DFT results

Q: What does DFT-r2SCAN give for Ca1 Hf1 Ir1 O6 (space group P$\bar{3}$1c)?
A: The shear modulus G is 50.8 GPa, the Young's modulus E is 132 GPa, the Poisson ratio (ν) is 0.29, the theoretical density is 7.01 g/cm³, the bulk modulus of elasticity is 94.4 GPa and the universal elastic anisotropy index is 0.77.

Q: What does DFT-r2SCAN give for Ir1 Pt4 Zn5 (space group P4/mmm)?
A: The ε$_2$^inter(3 eV) is 11 and the ε$_2$^inter(5 eV) is 6.5.

Task: estimate the r2SCAN+U result for Fe$_3$(HPO$_4$)$_4$·4H$_2$O (space group P2$_1$/c).
Answer: Néel temperature T$_N$ 12 K, magnetic ordering temperature in the mean-field approximation 19 K, Weiss temperature -22 K, bandwidth of the spin-wave dispersion 2.3 meV, maximum magnon propagation speed 1.4 km s⁻¹ and lowest magnon velocity 0.46 km s⁻¹
In experiments on Fe3(PO3OH)4(H2O)4 (phase not stated), the Néel temperature is 12 K (magnetic susceptibility).

Q: What does DFT-r2SCAN give for Cu1 In5 Ir1 La1 (space group Imm2)?
A: The reflectivity at 450 nm is 57 %, the reflectivity at 550 nm is 58 %, the reflectivity at 633 nm is 60 % and the reflectivity at 650 nm is 61 %.

Task: estimate the DFT-HSE06 result for Cl6 K4 Mg1 (space group R$\bar{3}$c).
Answer: computed bandgap 6.49 eV

Task: estimate the DFT-r2SCAN result for filled skutterudite LaOs4P12 (space group Im-3).
Answer: NN P–P separation 2.31 Å, Os–P nearest-neighbor distance 2.37 Å and La–P nearest-neighbor distance 3.12 Å

Q: What does r2SCAN+rVV10 give for C18H16N4O (space group C2/c)?
A: The H–O nearest-neighbor distance is 0.98 Å, the C–H nearest-neighbor distance is 1.08 Å, the C–N nearest-neighbor distance is 1.32 Å and the NN C–C separation is 1.37 Å.

Task: estimate the r2SCAN+rVV10 result for Cl6 In1 Pb1 Rb1 (space group P$\bar{3}$1c).
Answer: zz component of the In electric-field-gradient tensor in its principal axis system -0.13 ×10²¹ V/m², (V$_{xx}$ − V$_{yy}$)/V$_{zz}$ at the In site 0.00, modulus of the indium nuclear quadrupole coupling e²Qq/h 2.43 MHz, highest zero-field quadrupole resonance frequency of the In nuclei 0.405 MHz, zz component of the Cl electric-field-gradient tensor in its principal axis system 9.86 ×10²¹ V/m² and (V$_{xx}$ − V$_{yy}$)/V$_{zz}$ at the Cl site 0.71